{"compound": "Si: silicon with 2 B added and 3 Si removed, in charge state −1, structure a55734", "method": "PBEsol", "total energy change from the initial state [eV]": 0.02}